Computed values

| formula | space group | case | method | remark | result |
|---|---|---|---|---|---|
| intermetallic Ru₂Al₃ | I4/mmm | He interstitial (Heᵢ), another low-energy site, He with 1 Al and 1 Ru neighbors, 1.14 Å from the nearest ideal Al lattice position | r2SCAN+rVV10 on rescaled r2SCAN geometries | not checked against measurements | relative energy E_rel with respect to the site most favoured by r2SCAN (He with 2 neighbouring Ru, no zero-point correction) 0.18 eV |
| Si-O bond breaking in SiF₃-OSi(CH₃)₃ by water attack in aqueous solution, as a cluster model of a silylated oxide or low-k film | - | in neat water with 3 additional explicit waters, associative route | ωB97M-V/C-PCM//B3LYP-D4 | this method missed its lab check; in ωB97M-V/SMD it lies below a neighboring minimum, so is no barrier from that side | Gibbs free energy of the second transition state (H transfer) relative to the separated reactants at 25 °C 36.0 kJ mol⁻¹ |
| wurtzite gallium nitride | P63mc | technetium-for-gallium substitution, charge +1, spin 1/2, about Cs symmetry, nucleus: Ga with 4 N at 1.94 to 1.97 Å, 3.28 Å from the atom with the most spin, mean of 2 alike | HSE06 | - | ⁶⁹Ga quadrupole coupling constant 6.92 MHz; asymmetry of the EFG tensor 0.45; N↑ − N↓ in the atom's Voronoi cell 0.002 electrons; N_p↑ − N_p↓ in the atom's PAW sphere 0.002 electrons; d contribution to the site's PAW-sphere spin magnetisation 0.001 electrons |
| AlH(CH₃) on NiAl(110) (Al/Ni termination) precovered by N,N′-dimethylacetamidinate at 3.0 per nm² | - | 1.64 nm² cell, Me-amd: N,N'-dimethylacetamidinate | RPBE//rev-vdW-DF2 | the same calculation in rev-vdW-DF2 missed its lab check on clean surfaces | formation energy relative to Al(s) and CH₄(g) 0.83 eV |
| monoclinic ZrO₂ | P2₁/c | Al substitutional on Zr next to a F substitutional on O (Al_Zr–F_O), charge +1, spin 1/2, on the O site with 3 Zr at a mean 2.09 Å, about C1 symmetry, nucleus: Al with 5 O at 1.85 to 1.98 Å, part of the defect, 2.93 Å from the atom with the most spin | HSE06 | a lower, rearranged state exists | quadrupole coupling constant C_Q(²⁷Al) 10.2 MHz; asymmetry of the EFG tensor 0.10; N↑ − N↓ in the atom's Voronoi cell -0.004 electrons; l = 0 projected spin population in the atom's PAW sphere -0.001 electrons; N_p↑ − N_p↓ in the atom's PAW sphere -0.001 electrons; d contribution to the site's PAW-sphere spin magnetisation -0.001 electrons |
| intermetallic Mo₃Al | Pm3̄n | Ag substitutional on Al (Ag_Al), chemical potentials bounded by the elemental phases or spontaneous vacancy formation, competing compounds not considered | RPBE on r2SCAN geometries | not checked against measurements | Ag impurity formation energy in the Mo-rich limit, referenced to bulk Ag 1.56 eV; Ag impurity formation energy in the Al-rich limit, referenced to bulk Ag 2.48 eV |
| zinc-blende GeSi | F-43m | Cr on Ge's site, ordered model, charge -1, 3 unpaired electrons | PBEsol | rough, as its electronic state depends on the k-points | d_NN(Cr–Si) 2.36 Å; Cr–Si stretching force constant for the nearest Si atom 8.5 eV/Å²; Cr–Si distance (2nd to 4th nearest Si atoms) 2.36 Å; bond-stretching force constant between chromium and each of its 2nd to 4th closest silicon atoms 7.6 eV/Å² |
| β-Si₃N₄(0001) surface terminated with 6.0 NH₂ and 6.0 NH per nm² | - | band of the twist of NH2 bonded to Hf and Si (the higher in wavenumber of 2 such; one mode per cell) at the reacting site after the step N-H* + N-HfCl3* → (N)2HfCl2* + HCl (earlier: HfCl4 binds at N-H and loses Cl as HCl), 1.5 nm² per periodic cell | r2SCAN+rVV10 | not checked against measurements; the product may have lower forms | infrared intensity per cell for polarization perpendicular to the surface 7.7 km/mol |
| ordered Hf₀.₅Zr₀.₅O₂ | Pc | W substitutional on Hf next to a missing O atom (W_Hf–v_O), polar orthorhombic phase, Hf and Zr in alternate (001) planes, charge -1, spin 1/2, on the O site with 1 Hf and 2 Zr at a mean 2.11 Å, about C1 symmetry, nucleus: O with 2 Zr at 2.10 to 2.17 Å, 1 Hf at 2.18 Å and 1 W at 2.28 Å, 2.28 Å from the atom with the most spin | r2SCAN on HSE06 geometries | this charge is never the stable one; the ground state is unsure | ¹⁷O quadrupole coupling constant -2.25 MHz; N↑ − N↓ in the atom's Voronoi cell 0.029 electrons |
| amorphous InGaZnO_x (In/Ga/Zn molar ratio 3/1/1) | - | O atom (bonded to 2 In and 1 Ga; to 3 In and 1 Ga without the defect; 2.59 Å from the defect) at an O vacancy with one H 3.6 Å away (charge -1; as H on metal; the missing O was bonded to 3 In; the metals nearest to the vacant site are Ga at 1.7 Å, In at 1.7 Å, In at 2.3 Å, In at 3.1 Å and In at 3.1 Å) | r2SCAN | such values missed their lab check; a learned potential made the glass; it may ionize in a larger cell; metals trap two of the electrons, and in HSE06 such forms are almost never as stable as charge +1 | ¹⁷O QCC (C_Q) 4.80 MHz; asymmetry η_Q of the quadrupole coupling tensor 0.32 |
| Ru(0001), with a quarter layer of O in hcp hollows (2×2) | - | band of the antisymmetric Pt-C stretch of CH3 bonded to Pt (mixed with the skeletal bend at CH bonded to two C and Pt; 3 modes per cell) at the reacting site after the step Pt(MeCp)Me3 → C9H15Pt* + H* (Pt(MeCp)Me3 dissociates at a C-H bond of the ring's methyl), 1.0 nm² cell | rev-vdW-DF2 | not checked against measurements; the product may have lower forms | infrared intensity per cell for polarization perpendicular to the surface 0.5 km/mol |
| theta-Al₂O₃ | - | Mg substitutional on Al next to a missing O atom (Mg_Al–v_O), lowest-energy structure taken separately for each charge | HSE06 | not checked against measurements | formation energy change ΔE_form at the VBM for defect charge +1 and a -1.5% hydrostatic change in cell volume 94 meV; formation energy change ΔE_form at the VBM for defect charge +1 and a +1.5% hydrostatic change in cell volume -104 meV; change in defect formation energy at -2% biaxial strain in the (001) plane for charge state +1, with the Fermi level at the VBM -21 meV; change in defect formation energy at +2% biaxial strain in the (001) plane for charge state +1, with the Fermi level at the VBM -87 meV; formation energy change ΔE_form at the VBM for defect charge +1 (uniaxial stress ∥ [100], -1% strain) -8 meV; formation energy change ΔE_form at the VBM for defect charge +1 (uniaxial stress ∥ [100], +1% strain) -2 meV |
| bixbyite In2O3 | Ia-3 | Se on O's site, charge +1, spin 1/2, about C1 symmetry, nucleus: Se with 1 O at 2.36 Å and 4 In at 2.42 to 2.90 Å, part of the defect and with the most spin | PBEsol on HSE06 geometries | this charge is never the stable one | N↑ − N↓ in the atom's Voronoi cell 0.372 electrons |
| GaP (gallium phosphide) | F4̄3m | Zn interstitial at the P-core 30° Shockley partial dislocation, Burgers vector 1/6⟨112⟩, line along ⟨110⟩, glide plane (111), core structure: glide set, with its core atoms paired along the line, one defect per 15.4 Å of line | r2SCAN | - | d_min(Zn–X) in bulk, X = any neighboring atom, charge state +2 2.40 Å; Löwdin partial charge of Zn in the bulk for the +2 charge state 1.44 e |
| hydrogen-passivated Si(100)-2×1 surface with one hydrogen atom on each dimer atom | - | etch step (*Si)2(*SiH)Si• + COF2(g) → (*Si)2(*SiH)SiF + COF(g) (the dangling bond taking F from COF2), A_cell = 1.18 nm² | r2SCAN+rVV10 | - | zero-point contribution to the activation barrier measured from the adsorbed reactant -0.08 eV; zero-point energy difference, transition state minus isolated reactants -0.06 eV; zero-point vibrational energy (ZPVE) correction to the pre-reaction adsorption energy 0.01 eV; ZPE contribution to the overall reaction energy (reactants and products both separated) -0.08 eV |
| amorphous In-Ga oxide (In:Ga = 1:2) | - | In atom (bonded to 5 O; 2.74 Å from the defect) at an O vacancy with one H 3.4 Å away (charge +1; as H on metal; the missing O was bonded to 1 In and 3 Ga; the metals nearest to the vacant site are Ga at 1.8 Å, Ga at 2.0 Å, Ga at 2.2 Å, In at 2.7 Å and Ga at 3.3 Å) | HSE06 on r2SCAN geometries | such values missed their lab check, which had only other elements; a learned potential made the glass | C_Q (e²qQ/h) of ¹¹⁵In 263 MHz |
| nitrided SiO2 on Si0.75Ge0.25(110) strained to Si | - | N dangling bond (backed by two Si) (charge 0; spin moment 1 μB; 0.2 Å into the Si0.75Ge0.25 from the interface; nearest its centre are N at 0.0 Å, Si at 1.7 Å and Si at 1.7 Å) in a stack | PBEsol on HSE06 geometries | atoms' shifts narrowly missed their lab check; one small model of the interface; the defect has rebonded away from its first site | defect-induced Si 2p BE shift in the initial-state approximation (one atom, 3.9 Å from the defect center) -0.09 eV; defect-induced O 1s BE shift in the initial-state approximation (one atom, 3.9 Å from the defect center) -0.31 eV; defect-induced Ge 2p BE shift in the initial-state approximation (one atom, 4.0 Å from the defect center) 0.01 eV; defect-induced Si 2p BE shift in the initial-state approximation (one atom, 4.0 Å from the defect center) 0.08 eV |
| Ir(110)/HfO₂(100)/Ir(110) heterostructure in short circuit with HfO₂ in the P42/nmc phase | - | single-domain abrupt model, 8 cation planes, clamped to the polar phase's lattice, pseudocubic indices, fourfold axis in-plane along the polar phase's long axis, fcc Ir strained to the film | TASK on r2SCAN+rVV10 geometries | the same calculation in HSE06 missed its lab check | Φ_Bn averaged over both interfaces 2.71 eV; valence band offset to the electrode Fermi level, averaged over both interfaces 3.25 eV |
| the reaction SiI2N(CH3)2* → N(CH3)2* + SiI2* on Sc/Si-terminated ScSi(010) (axes c < a < b) | - | - | harmonic transition-state theory on optB88-vdW//rev-vdW-DF2 | the same calculation in rev-vdW-DF2 missed its lab check on barriers; a reactant or product has no intact minimum; further bonds break past the saddle | decadic logarithm of the forward rate coefficient in s⁻¹ at 200 °C 5.8; decadic logarithm of the forward rate coefficient in s⁻¹ at 300 °C 7.2; decadic logarithm of the forward rate coefficient in s⁻¹ at 400 °C 8.1 |
| deprotonation of [Pd(C₃H₂O₄)(H₂O)₂] to [Pd(C₃H₂O₄)(OH)(H₂O)]⁻ and H⁺ in aqueous solution | - | ligand, in any protonation state: malonate | DLPNO-CCSD(T)/CBS//B3LYP-D4 plus ωB97M-V/SMD solvation with no outer waters and a literature proton hydration energy | the same calculation in ωB97M-V/SMD missed its lab check; the method's mean absolute error on like measurements is 4.4 log units | negative base-10 logarithm of the acid dissociation constant at 25 °C 6.6 |
| single Bi adatom on bare CoSi2(111), ending in a Si-Co-Si trilayer | - | - | rev-vdW-DF2 | the same calculation in r2SCAN+rVV10 missed its lab check on barriers | E_d (hopping, easiest direction) 0.582 eV |
| amorphous InGaZnO_x (In/Ga/Zn molar ratio 2/1/1) | - | O vacancy with one H 2.0 Å away (charge 0; as H on metal; the missing O was bonded to 2 In and 2 Zn; the metals nearest to the vacant site are In at 2.1 Å, In at 2.2 Å, Zn at 2.2 Å, Zn at 2.4 Å and Zn at 3.4 Å) | LAK on r2SCAN geometries | not checked against measurements; a learned potential made the glass; it may ionize in a larger cell; this form is never the stable one in HSE06 | square root of the second central moment of the full EPR spectrum due to In, Ga and H hyperfine interactions 224.2 mT; second-moment width √M_2 of the full In, Ga and H ESR hyperfine envelope omitting the nucleus with the largest share of M_2 64.6 mT; spin participation ratio (as a fraction of a cell of about 170 atoms) 0.082 |
| C-type Y₂O₃ | - | Al substitutional on Y next to a Hf substitutional on Y (Al_Y–Hf_Y), charge +1, C1 symmetry, atom: the defect's Al, with 4 O as neighbours | r2SCAN | the structure may be metastable in r2SCAN | highest local vibrational mode (LVM) frequency with only this atom allowed to move 483 cm^-1; Einstein wavenumber along the intermediate principal axis (all other atoms fixed) 448 cm^-1; lowest vibrational wavenumber from the single-atom partial Hessian (all other atoms frozen) 365 cm^-1 |
| Ga-Zn-O in the amorphous phase (Ga:Zn at. ratio 1:2) | - | O atom (bonded to 1 Ga and 2 Zn; 2.42 Å from the defect) at interstitial H (charge +1; as a hydroxyl; nearest metals Zn at 2.4 Å, Zn at 2.5 Å, Zn at 2.6 Å, Zn at 3.2 Å and Zn at 3.2 Å) | HSE06 on r2SCAN geometries | such values missed their lab check; a learned potential made the glass | ¹⁷O QCC (C_Q) -5.67 MHz |